DFT results

WC gives a neutral Va_Mo center (site 3 of 3) in rhombohedral Mo₇Ti in R3̄m, No. 166 (Ti-rich case, periodic cell with 32 atoms) (remark: doubtful: it includes the strain energy of another functional's geometry) a defect formation energy of 3.9 eV. MACE-MPA-0+D3(BJ) (machine-learned potential) gives a neutral Va_Hf center (site 1 of 2) in tetragonal Hf₃O₈Zr in I4̄2m, No. 121 (24-atom host supercell, chemical potentials taken from the elemental phases) a defect formation energy of 16.5 eV. SevenNet-0 (machine-learned potential) predicts that a neutral Cᵢ center in hexagonal Al₃Cu₃Ni₂ in P6̄2m, No. 189 (24-atom host supercell, chemical potentials taken from the elemental phases) has a defect formation energy of 2.1 eV. r2SCAN meta-GGA gives a neutral Pt-on-Mg antisite (site 3 of 3) in Mg5MnPt6 in Immm (24-atom cell, from the pure elements) a defect formation energy of 1.5 eV. PET-MAD-S 1.6 (machine-learned potential) predicts that a neutral Pd interstitial in Y2PdAu3Ga4 in P-4m2 (30-atom cell, from the pure elements) has a defect formation energy of 0.9 eV. r2SCAN meta-GGA gives a neutral Va_O center in lambda-manganese(IV) oxide (O-rich case, periodic cell with 24 atoms) (remark: not the ground state) a defect formation energy of 4.0 eV. GGA-PBEsol predicts that a neutral Va_Sr center in rhombohedral CaIPSr in R3m, No. 160 (28-atom host supercell, chemical potentials taken from the elemental phases) has a defect formation energy of 4.9 eV. DFT-LDA predicts that a neutral Hf vacancy (8-fold site) in Hf2Te3 in R-3 (30-atom cell, Te-rich) (remark: doubtful: it includes the strain energy of another functional's geometry) has a defect formation energy of -1.5 eV. MS-B86bl predicts that a neutral Ga_Se center (next to 2 Ga and 2 In) in rhombohedral Ga₃In₃Se₈ in R3̄m, No. 166 (28-atom host supercell, chemical potentials taken from the elemental phases) (remark: doubtful: it includes the strain energy of another functional's geometry) has a defect formation energy of 1.0 eV. vdW-DF-C09 predicts that a neutral Ni_Au center in trigonal Au₂CuNi₃Sn₆ in P3̄1m, No. 162 (36-atom host supercell, chemical potentials taken from the elemental phases) (remark: doubtful: it includes the strain energy of another functional's geometry) has a defect formation energy of -0.1 eV. GGA-PBEsol predicts that a neutral Asᵢ center in tetragonal AsCaNi₂Si in I4mm, No. 107 (25-atom host supercell, chemical potentials taken from the elemental phases) has a defect formation energy of 3.4 eV. revTPSS gives a neutral Va_Ta center in monoclinic NbO₅Ta in Pm, No. 6 (28-atom host supercell, chemical potentials taken from the elemental phases) (remark: doubtful: it includes the strain energy of another functional's geometry) a defect formation energy of 16.6 eV. SCAN gives a neutral Iᵢ center in orthorhombic elemental iodine in Cmcm, No. 63 (32-atom host supercell, chemical potentials taken from the elemental phases) (remark: doubtful: it includes the strain energy of another functional's geometry) a defect formation energy of 1.7 eV. MACE-MPA-0 (machine-learned potential) gives a neutral Va_Zn center in tetragonal As₄CdSn₂Zn in I4̄, No. 82 (40-atom host supercell, chemical potentials taken from the elemental phases) a defect formation energy of 1.2 eV. GGA-PBEsol gives a neutral Va_Cd center (site 2 of 2) in rhombohedral CdO₃Sb in R3, No. 146 (30-atom host supercell, chemical potentials taken from the elemental phases) a defect formation energy of 1.2 eV. MACE-MPA-0 (machine-learned potential) gives a neutral Osᵢ center in tetragonal Os₂Si₂Y in I4/mmm, No. 139 (25-atom host supercell, chemical potentials taken from the elemental phases) (remark: doubtful) a defect formation energy of 3.3 eV. GGA-PBEsol predicts that a neutral Va_Pd center in orthorhombic Au₅Pd₂Zn in Pbam, No. 55 (32-atom host supercell, chemical potentials taken from the elemental phases) has a defect formation energy of 1.3 eV. PET-OMat-S+D3(BJ) (machine-learned potential) gives a neutral Alᵢ center in orthorhombic Al₃InN₄ in Amm2, No. 38 (32-atom host supercell, chemical potentials taken from the elemental phases) a defect formation energy of 5.0 eV. MACE-MPA-0 (machine-learned potential) gives a neutral Va_Al center (site 2 of 2) in monoclinic Al₂AsB₄N₅ in Cm, No. 8 (24-atom host supercell, chemical potentials taken from the elemental phases) a defect formation energy of 2.4 eV. r2SCAN meta-GGA gives a neutral Va_Y center in trigonal BaCu₂Ge₂Y in P3̄m1, No. 164 (24-atom host supercell, chemical potentials taken from the elemental phases) a defect formation energy of 4.2 eV. GGA-PBEsol gives a neutral Te vacancy in RuSeTe in P213 (24-atom cell, from the pure elements) a defect formation energy of 4.1 eV. GGA-PBEsol gives a neutral Hᵢ center in monoclinic Al₅As₃Se₃ in Pm, No. 6 (33-atom host supercell, chemical potentials taken from the elemental phases) a defect formation energy of 1.0 eV. GGA-PBEsol gives a neutral Sc_Ga center in tetragonal CuGa₂Sc₂ in P4/mbm, No. 127 (30-atom host supercell, chemical potentials taken from the elemental phases) a defect formation energy of 1.8 eV. r2SCAN+D3(BJ) predicts that a neutral Ti-on-Hf antisite in Hf2TiS2Se4 in P-3m1 (36-atom cell, from the pure elements) has a defect formation energy of 0.7 eV.